Simulation summary

Ba2CaNbS6 [C2/m] (at 4 GPa) was studied in HSE, where its theoretical band gap equals 0.00 eV.
tetragonal MnCu2GeS4 [I-42m, No. 121] (+2% biaxial strain in the (001) plane) was studied in sX-LDA, where its theoretical band gap equals 1.72 eV. Measurements on unstrained MnCu2GeS4 (Pmn21) find a band gap of 1.9 eV.
Within HSE, Ta3B2 [P4/mbm] (+1.5% uniaxial strain along [100]) is found to have a theoretical band gap of 0.00 eV.
orthorhombic SbGaO3 [Pnma, No. 62] was studied in sX-LDA, where its theoretical band gap equals 3.04 eV.
orthorhombic Mg5FeZr6 [Immm, No. 71] was studied in r²SCAN, where its theoretical band gap equals 0.00 eV.
orthorhombic ordered In0.5Al0.5P0.5As0.5 [Pmm2, No. 25] (+3% uniaxial strain along [001]) was studied in GW (G₀W₀@LDA), where its theoretical band gap equals 1.34 eV.
Within HSE, tetragonal GaCuBr4 [I-4, No. 82] is found to have a theoretical band gap of 3.50 eV.
monoclinic MnGaLi2Se4 [P2/m, No. 10] (spins alternating (100) planes) was studied in N12, where its theoretical band gap equals 0.00 eV.